Computed values

crystal & space group & theory & energy to give off solid Br [eV per atom] & mass that the first step gives off as Br [%] \\
\hline
NbTeBr3 & P2/c & r2SCAN+D4 & 0.86 & 11.6 \\